RPBE-D3//r²SCAN+rVV10 predicts that bare m-ZrO2(001) with adsorbed CH4 (adsorbed without dissociation, 0.93/nm²) (remark: the surface is metastable, as it has a lower form) has an adsorption energy, defined as E(adsorbate/surface) − E(surface) − E(free adsorbate) of -0.17 eV. ωB97M-V//r²SCAN+rVV10 predicts that EtSH adsorbed on AlN(0001), with OH on three in four of the top Al atoms and H2O on the rest (adsorbed without dissociation, 1.00/nm²) (remark: not checked against measurements; the slab has an unscreened polarization field; the surface is metastable, as it has a lower form) has an adsorption energy, defined as E(adsorbate/surface) − E(surface) − E(free adsorbate) of -0.43 eV. rev-vdW-DF2 predicts that Ir(C2H4)2(acac)* on Ir(111) with 5.6 pre-adsorbed CO* per nm² (1.61 nm² cell, acac: acetylacetonate) (remark: this method missed its lab check on clean surfaces) has an energy of adsorption (negative = exothermic) of -1.61 eV. HSE06-D3//r²SCAN+rVV10 predicts that F2 on pristine cubic (bixbyite) In2O3(111) (adsorbed without dissociation, 0.56/nm²) (remark: not checked against measurements; at best metastable, as a reacted form is lower in r2SCAN+rVV10) has an adsorption energy, defined as E(adsorbate/surface) − E(surface) − E(free adsorbate) of 0.08 eV. r²SCAN+rVV10//rev-vdW-DF2 predicts that Ru/Si-terminated CsCl-type RuSi(110) precovered with 4.1 I per nm², with RuO4 adsorbed (slab cell with a surface area of 0.97 nm²) (remark: the same calculation in rev-vdW-DF2 missed its lab check on clean surfaces; the surface itself rearranges; the layer rearranges into a higher form than its reference, and a lower one may exist) has an energy of adsorption (negative = exothermic) of -4.43 eV and an adsorption energy relative to that on the clean surface (positive = destabilized) of 1.01 eV. r²SCAN+rVV10//rev-vdW-DF2 predicts that CH3 on (CH3)3CN-precovered (2.4 nm⁻²) Si-terminated tetragonal MoSi2(112) (slab cell with a surface area of 1.65 nm²) (remark: the same calculation in rev-vdW-DF2 missed its lab check on clean surfaces) has an energy of adsorption (negative = exothermic) of -2.44 eV. rev-vdW-DF2 gives (CH3)2NNH2/Ru(0001) precovered with hfac at a density of 1.3 nm⁻² (1.59 nm² cell, hfac: hexafluoroacetylacetonate) (remark: this method missed its lab check on clean surfaces) an energy of adsorption (negative = exothermic) of -2.47 eV. rev-vdW-DF2 predicts that N2H4 adsorbed on the clean Ni(111) surface (adsorbed without dissociation, 1.20/nm²) (remark: the same calculation in r2SCAN+rVV10 missed its lab check) has an adsorption energy, defined as E(adsorbate/surface) − E(surface) − E(free adsorbate) of -1.29 eV. optB88-vdW//rev-vdW-DF2 gives SiH4 adsorbed on Si-terminated CoSi2(111) precovered with 2.7 Me-amd per nm² (1.49 nm² cell, Me-amd: N,N'-dimethylacetamidinate) (remark: the same calculation in rev-vdW-DF2 missed its lab check on clean surfaces; the layer rearranges into a lower form than its reference; the layer has a lower arrangement that the search missed) an energy of adsorption (negative = exothermic) of -0.52 eV. r²SCAN+rVV10//rev-vdW-DF2 gives Si2Cl6 adsorbed on Si-terminated NiSi2(111) precovered with 5.2 CH2CHCH2 per nm² (1.15 nm² cell) (remark: the same calculation in rev-vdW-DF2 missed its lab check on clean surfaces; the surface itself rearranges; the layer has a lower arrangement that the search missed; the search may have missed a lower arrangement of the layer) an energy of adsorption (negative = exothermic) of -0.65 eV and an adsorption energy relative to that on the clean surface (positive = destabilized) of -0.14 eV. r²SCAN+rVV10//rev-vdW-DF2 gives Rh(acac)(cod) adsorbed on Rh(211) precovered with 5.6 Al per nm² (1.78 nm² cell, acac: acetylacetonate, cod: 1,5-cyclooctadiene) (remark: the same calculation in rev-vdW-DF2 missed its lab check on clean surfaces; it may split as it lands; the slab's lower magnetic state isn't used) an energy of adsorption (negative = exothermic) of -3.76 eV. optB88-vdW//rev-vdW-DF2 predicts that SiF3CH3/ZrSi2(021) (c < a < b setting, Si-terminated) (remark: the same calculation in rev-vdW-DF2 missed its lab check) has an energy of adsorption (negative = exothermic) of -0.37 eV and a formation energy referenced to gas-phase CH4, SiH4, HF and H2 of -4.39 eV. r²SCAN+rVV10//rev-vdW-DF2 predicts that SiCl4* on Si-terminated PtSi(011) (b < a < c) at a preadsorbed F coverage of 5.1 nm⁻² (slab cell with a surface area of 1.58 nm²) (remark: the same calculation in rev-vdW-DF2 missed its lab check on clean surfaces) has an energy of adsorption (negative = exothermic) of -0.44 eV and an adsorption energy relative to that on the clean surface (positive = destabilized) of 0.00 eV. ωB97M-V//r²SCAN+rVV10 gives SrO-terminated tetragonal SrTiO3(001), hydroxylated with 3.3 two-Sr-bridging OH and 3.3 lattice OH per nm², with ZrCl4 adsorbed (adsorbed without dissociation, 0.83/nm²) (remark: not checked against measurements; the real surface's reconstruction is left out; the surface is metastable, as it has a lower form; a bond of the surface opens) an adsorption energy, defined as E(adsorbate/surface) − E(surface) − E(free adsorbate) of -4.31 eV. ωB97M-V//r²SCAN+rVV10 gives HNMe2 adsorbed on GaN(10-10), with one OH on each top Ga and one H on each top N (adsorbed without dissociation, 1.01/nm²) (remark: not checked against measurements) an adsorption energy, defined as E(adsorbate/surface) − E(surface) − E(free adsorbate) of -0.63 eV. HSE06-D3//r²SCAN+rVV10 gives SiHMe3 adsorbed on amorphous Al2O3 with 7.2 F per nm² (adsorbed without dissociation, 0.90/nm²) (remark: not checked against measurements; one small patch, and a learned potential made the glass; the surface is metastable, as it has a lower form) an adsorption energy, defined as E(adsorbate/surface) − E(surface) − E(free adsorbate) of -1.00 eV. ωB97M-V//r²SCAN+rVV10 predicts that SiMe3(NHSiMe3) adsorbed on bare monoclinic HfO2(001) (adsorbed without dissociation, 0.95/nm²) (remark: not checked against measurements; the surface is metastable, as it has a lower form; at best metastable, as a reacted form is lower in r2SCAN+rVV10; a bond of the surface opens) has an adsorption energy, defined as E(adsorbate/surface) − E(surface) − E(free adsorbate) of -1.56 eV. RPBE//rev-vdW-DF2 predicts that HCN on the Al-precovered (15.6 atoms nm⁻²), Al/Ir-terminated IrAl(110) surface (slab cell with a surface area of 1.02 nm²) (remark: the same calculation in rev-vdW-DF2 missed its lab check on clean surfaces) has an energy of adsorption (negative = exothermic) of -0.71 eV and an adsorption energy relative to that on the clean surface (positive = destabilized) of -0.21 eV. r²SCAN+rVV10 gives RuCp2 adsorbed on hydroxylated MgO(111), with 13.1 bridging OH per nm² (coverage 1.09 per nm², intact) (remark: not checked against measurements) an adsorption energy, defined as E(adsorbate/surface) − E(surface) − E(free adsorbate) of -0.63 eV. rev-vdW-DF2 predicts that ScCl3 on the Al/Sc-terminated (111) surface of Al3Sc at an initial C2H5 coverage of 5.2 nm⁻² (slab cell with a surface area of 1.16 nm²) (remark: this method missed its lab check on clean surfaces) has an energy of adsorption (negative = exothermic) of -1.23 eV. ωB97M-V//r²SCAN+rVV10 gives ZnEt2 adsorbed on Ge(111), with one Cl on each top Ge atom (adsorbed without dissociation, 0.80/nm²) (remark: not checked against measurements; at best metastable, as a reacted form is lower in r2SCAN+rVV10) an adsorption energy, defined as E(adsorbate/surface) − E(surface) − E(free adsorbate) of -0.41 eV. r²SCAN+rVV10//rev-vdW-DF2 predicts that NiCp2 adsorbed on Ni/Si-terminated NiSi(111) precovered with 2.6 N(CH3)2 per nm² (slab cell with a surface area of 1.54 nm²) (remark: the same calculation in rev-vdW-DF2 missed its lab check on clean surfaces) has an energy of adsorption (negative = exothermic) of -0.95 eV and an adsorption energy relative to that on the clean surface (positive = destabilized) of 0.82 eV. RPBE-D3//r²SCAN+rVV10 predicts that CF4 on a suspended single layer of WS2 (adsorbed without dissociation, 0.72/nm²) (remark: not checked against measurements) has an adsorption energy, defined as E(adsorbate/surface) − E(surface) − E(free adsorbate) of -0.13 eV. r²SCAN+rVV10//rev-vdW-DF2 predicts that AlH(CH3)2 on Al-terminated Al3Ta(110) with 3.6 preadsorbed N(CH3)2 per nm² (slab cell with a surface area of 1.4 nm²) (remark: the same calculation in rev-vdW-DF2 missed its lab check on clean surfaces) has an energy of adsorption (negative = exothermic) of -1.34 eV and an adsorption energy relative to that on the clean surface (positive = destabilized) of 0.62 eV. rev-vdW-DF2//r²SCAN+rVV10 predicts that atomic N adsorbed on amorphous Ta2O5 with 4.7 OH per nm² (coverage 0.79 per nm²) (remark: not checked against measurements; one small patch, and a learned potential made the glass; the surface is metastable, as it has a lower form; a bond of the surface opens) has an adsorption energy, defined as E(adsorbate/surface) − E(surface) − E(free adsorbate) of -1.89 eV and an E_ad referenced to 0.5 N2 of 3.27 eV. rev-vdW-DF2 gives IrCl3 adsorbed on Si-terminated IrSi(011) (axes b < a < c) precovered with 8.3 I per nm² (1.57 nm² cell) (remark: this method missed its lab check on clean surfaces; the layer rearranges into a higher form than its reference, and a lower one may exist; it may split as it lands) an energy of adsorption (negative = exothermic) of -2.64 eV. r²SCAN+rVV10 gives Si2H6 adsorbed on the clean Al(111) surface (adsorbed without dissociation, 0.91/nm²) (remark: this method missed its lab check) an adsorption energy, defined as E(adsorbate/surface) − E(surface) − E(free adsorbate) of -0.29 eV. RPBE-D3//r²SCAN+rVV10 predicts that MoO2Cl2 adsorbed on GaAs(110), with one OH on each top Ga and one H on each top As (coverage 0.74 per nm², intact) (remark: not checked against measurements; the surface is metastable, as it has a lower form; at best metastable, as a reacted form is lower in r2SCAN+rVV10) has an adsorption energy, defined as E(adsorbate/surface) − E(surface) − E(free adsorbate) of -1.05 eV. ωB97M-V//r²SCAN+rVV10 predicts that Si2H6 adsorbed on a bare In0.5Ga0.5As(110) slab (adsorbed without dissociation, 0.69/nm²) (remark: the same calculation in r2SCAN+rVV10 missed its lab check; the alloy is an ordered stand-in) has an adsorption energy, defined as E(adsorbate/surface) − E(surface) − E(free adsorbate) of -0.67 eV. RPBE//rev-vdW-DF2 gives adsorbed Al(CH3)2Cl on Al-terminated Ni2Al3(10-11) (remark: the same calculation in rev-vdW-DF2 missed its lab check) an energy of adsorption (negative = exothermic) of -0.93 eV and a formation energy taking Al(s), CH4(g), HCl(g) and H2(g) as the reference states of -0.68 eV. r²SCAN+rVV10//rev-vdW-DF2 predicts that Ru(CO)4 adsorbed on Al/Ru-terminated RuAl(110) (remark: the same calculation in rev-vdW-DF2 missed its lab check; a bond is so stretched that an adsorbate may be little more than its pieces; a ligand is bound by another atom than usual; the slab's lower magnetic state isn't used) has an energy of adsorption (negative = exothermic) of -6.19 eV and a formation energy taking Ru(s), CH4(g), H2O(g) and H2(g) as the reference states of 4.04 eV. HSE06-D3//r²SCAN+rVV10 predicts that MoO2Cl2 adsorbed on fluorinated wurtzite ZnO(0001), with 5.6 bridging F per nm² (adsorbed without dissociation, 0.92/nm²) (remark: not checked against measurements; the slab has an unscreened polarization field; a bond of the surface opens) has an adsorption energy, defined as E(adsorbate/surface) − E(surface) − E(free adsorbate) of -2.24 eV.